Calculated properties

At the r²SCAN level, Sr6Mn2TiGe3O18 (P4mm, No. 99) shows a bulk modulus of 192 GPa.

According to r²SCAN, Mn4CoGe3 (P-31m, No. 162) has a bulk modulus of 113 GPa.

At the r²SCAN level, Ir13Ga12Si16 (Pm-3m, No. 221) shows a bulk modulus of 183 GPa.

At the r²SCAN level, MgCr2O4 (Fd-3m) shows a bulk modulus of 188 GPa. Experiment gives MgCr2O4 (Fd-3m) a bulk modulus of 189 GPa (spinel).

According to r2SCAN+rVV10, Na12(CN2)5 (C2/m, No. 12) has a bulk modulus of 35 GPa.

At the r2SCAN+rVV10 level, Mn3PdO8·4H2O (P-1, No. 2) shows a bulk modulus of 38 GPa.

According to r²SCAN, TaMo2O6 (P42/mnm, No. 136) has a bulk modulus of 233 GPa.

At the r²SCAN level, Sc12AlSe16 (P-4m2) shows a bulk modulus of 70 GPa.

According to GGA-PBEsol, Ba6Sr4La2Cu3O6N6 (Immm) has a bulk modulus of 76 GPa.

At the r2SCAN+U level, LiCuO2 (Cmcm) shows a bulk modulus of 95 GPa.

According to r2SCAN+U, Ge7V3O20 (Cmmm) has a bulk modulus of 257 GPa.

According to r2SCAN+rVV10, BiCu2SbS4 (Cm, No. 8) has a bulk modulus of 46 GPa.